Computed values

| Formula | System | Theory | Remark | Result |
|---|---|---|---|---|
| SiFI2* → SiI2* + F* step on the Ni-terminated δ-Ni2Si(100) slab (axes b < a < c) | - | r2SCAN+rVV10//rev-vdW-DF2 | not checked against measurements; a bond is so stretched that an adsorbate may be little more than its pieces | energy change of the surface reaction, each species adsorbed on its own 0.71 eV |
| reaction Ru(C6H6)* + O* → Ru* + cyclo[CH(O)CHCHCHCHCH]* on Ru(0001) | - | RPBE//rev-vdW-DF2 | this method puts whole depositions too far uphill | energy change of the surface reaction, each species adsorbed on its own 1.57 eV |
| hydroxylated (-111) surface of monoclinic HfO2, bearing 2.3 terminal and 2.3 bridging OH groups per square nanometre | reaction O-Hf(NEtMe)3* → O-Hf(NEtMe)(NMeCHMe)* + HNEtMe (hydrogen transfer between ligands; following O-H* + Hf(NEtMe)4 → O-Hf(NEtMe)3* + HNEtMe; the grafted Hf is bonded to two O of the surface), 1.31 nm² cell | rev-vdW-DF2//r2SCAN+rVV10 | not checked against measurements | ΔE to the non-interacting products (reaction energy) 2.19 eV; energy of reaction to the separated products, best of the sites examined 2.07 eV; reaction energy ΔE before by-product desorption, products adsorbed 1.07 eV; energy of desorption of the gaseous product 1.11 eV |
| AlH2(CH3)* dissociation into AlH2* and CH3* on the Al/Ni-terminated NiAl(110) surface | - | r2SCAN+rVV10//rev-vdW-DF2 | this method puts whole depositions too far uphill | energy change of the surface reaction, each species adsorbed on its own 0.65 eV |
| amorphous Si3N4 with 4.3×10¹⁴ cm⁻² NH2 and 4.3×10¹⁴ cm⁻² NH | reaction N-H* + Ru(PhEt)(Et-chd) → N-Ru(Et-chd)(PhEt·H)* (Ru(PhEt)(Et-chd) = (1-ethyl-1,4-cyclohexadiene)(ethylbenzene)ruthenium), 1.16 nm² cell | r2SCAN+rVV10 | not checked against measurements; its edge-sharing tetrahedra may be unusually reactive; one patch of a glass that a learned potential made; the reference surface relaxed to a lower form; the slab has a lower form | E(adsorbed products) − E(separated reactants) 0.20 eV |
| dissociation of adsorbed CHC(CH)N into CHCCH* and N* on Si-terminated CoSi2(111) | - | RPBE//rev-vdW-DF2 | not checked against measurements; the surface itself rearranges | energy change of the surface reaction, each species adsorbed on its own 1.17 eV |
| dissociation of adsorbed SiCl2 into SiCl* and Cl* on Si-terminated TaSi2(10-12) | - | r2SCAN+rVV10//rev-vdW-DF2 | not checked against measurements | energy change of the surface reaction, each species adsorbed on its own -0.83 eV |
| the reaction CH2CN* → CH2* + CN* on Si-terminated IrSi(011) (axes b < a < c) | - | optB88-vdW//rev-vdW-DF2 | not checked against measurements | energy change of the surface reaction, each species adsorbed on its own 0.57 eV |
| clean W(110) | reaction Si(nPr)(OMe)3 → C6H15O3Si* + H* (by C-H scission; Si(nPr)(OMe)3 = trimethoxy(propyl)silane), 1.13 nm² cell | r2SCAN+rVV10 | not checked against measurements; other bonds change too | ΔE_rxn (separated reactants → adsorbed products, surface annealed) -3.48 eV |
| bond scission of adsorbed SiHF that gives SiF* and H* on rhodium (111) | - | r2SCAN+rVV10//rev-vdW-DF2 | not checked against measurements; the slab's lower magnetic state isn't used | energy change of the surface reaction, each species adsorbed on its own -1.04 eV |
| amorphous Al2O3 with 7.2 OH/nm² | reaction OH* + imidazole → N2C3H3* + H2O, 1.11 nm² cell | rev-vdW-DF2//r2SCAN+rVV10 | not checked against measurements; one patch of a glass that a learned potential made; other bonds change too; the slab has a lower form | E(adsorbed products) − E(separated reactants) 0.07 eV; reaction energy between isolated reactants and isolated products 0.97 eV; energy required to desorb the gaseous product 0.90 eV |
| bond scission of adsorbed BHCl that gives BH* and Cl* on iridium (111) | - | RPBE//rev-vdW-DF2 | not checked against measurements | energy change of the surface reaction, each species adsorbed on its own -0.49 eV |
| bare Mo(110) | reaction MoO2Cl2 → MoOCl* + O* + Cl* (in which further bonds part too), 1.12 nm² cell | RPBE//r2SCAN+rVV10 | not checked against measurements; other bonds change too | E(adsorbed products) − E(separated reactants) -3.52 eV |
| reaction Ru(chd)* → Ru(cyclo[CH2CHCHCHCHCH])* + H* on Ru/Si-terminated CsCl-type RuSi(110) | chd: 1,3-cyclohexadiene | optB88-vdW//rev-vdW-DF2 | this method puts whole depositions too far uphill | energy change of the surface reaction, each species adsorbed on its own 0.16 eV |
| Si(100)-(2×1), with one F on each dimer atom | etch step (*Si)2GeF2 → the surface without it + GeF2(g) (GeF2 leaving; once the site has reacted with 1 F2; Ge in place of the reacting Si atom), 1.18 nm² cell | r2SCAN+rVV10 | not checked against measurements | E_rxn to the adsorbed product state 1.86 eV |
| splitting of chemisorbed CH3CHCH2N(CH3)CH3 into adsorbed CH3CHCHN(CH3)CH3 and a hydrogen adatom on Al-terminated θ-CuAl2(001) | - | RPBE//rev-vdW-DF2 | not checked against measurements | energy change of the surface reaction, each species adsorbed on its own 0.57 eV |
| elementary reaction SiF4* → SiF3* + F* on Si-terminated MoSi2(112) (tetragonal phase) at a preadsorbed Si coverage of 7.3 nm⁻² | 1.24 nm² cell | rev-vdW-DF2 | not checked against measurements; the surface itself rearranges; the layer rearranges into a lower form than its reference; the search may have missed a lower arrangement of the layer | energy change of the surface reaction, each species adsorbed on its own -0.61 eV |
| TiN (100), bare | reaction toluidine → C7H8N* + H* (by C-H scission, on the surface's metal atoms; toluidine = p-toluidine), 1.16 nm² cell | rev-vdW-DF2//r2SCAN+rVV10 | not checked against measurements | ΔE_rxn (separated reactants → adsorbed products, surface annealed) -0.25 eV |
| reaction SiH3Cl* → SiH3* + Cl* on Si-terminated C54-TiSi2(111) precovered with 10.3 Cl per nm² | 1.36 nm² cell | optB88-vdW//rev-vdW-DF2 | not checked against measurements; the surface itself rearranges; the layer rearranges into a lower form than its reference; the layer has a lower arrangement that the search missed; may include a further rebuilding of the surface | energy change of the surface reaction, each species adsorbed on its own 0.86 eV |
| amorphous SiO2 with 4.1 OH per nm² | reaction [C2F3O2]* + Mo(CO)6 → [C2F3O2]Mo(CO)5* + CO at a full inhibitor layer of CF3COOH (bound by CF3COOH + OH* → C2O2F3* + H2O; 3.4 per nm²), 1.45 nm² cell | optB88-vdW//r2SCAN+rVV10 | not checked against measurements; one patch of a glass that a learned potential made; the slab has a lower form | E(adsorbed products) − E(separated reactants) 0.25 eV; reaction energy between isolated reactants and isolated products 0.44 eV |
| bond scission of adsorbed CHC(O)CHO that gives CHC(O)CO* and H* on copper (111) | - | r2SCAN+rVV10//rev-vdW-DF2 | not checked against measurements | energy change of the surface reaction, each species adsorbed on its own 0.55 eV |
| hydroxylated monoclinic ZrO2(-111), with 4.5 bridging OH per nm² | reaction [C4H9S]* + Ru(tmm)(CO)3 → [C4H9S]Ru(tmm)(CO)2* + CO (Ru(tmm)(CO)3 = tricarbonyl(trimethylenemethane)ruthenium) at a full inhibitor layer of butanethiol (bound by BuSH + OH* → C4H9S* + H2O; 3.0 per nm²), less one molecule per cell,, 1.33 nm² cell | rev-vdW-DF2//r2SCAN+rVV10 | not checked against measurements | E(adsorbed products) − E(separated reactants) 0.05 eV; reaction energy between isolated reactants and isolated products 0.17 eV |
| reaction dmap* → CH3N(CH3)CH2C(CH3)O* + H* on Si-terminated NiSi2(111) | dmap: 1-dimethylamino-2-propoxide | RPBE//rev-vdW-DF2 | not checked against measurements | energy change of the surface reaction, each species adsorbed on its own 0.76 eV |
| reaction NiCp(NO)* → Ni(Cp)* + NO* on Ni/Si-terminated NiSi(111) | - | r2SCAN+rVV10//rev-vdW-DF2 | this method puts whole depositions too far uphill | energy change of the surface reaction, each species adsorbed on its own -1.04 eV |